Task: estimate the r²SCAN+U result for MnO [P63/mmc].
Answer: bulk modulus 160 GPa
Experiment gives MnO (rock salt, Fm-3m) a bulk modulus of 151.6 GPa (280 K, adiabatic, pulse ultrasonics).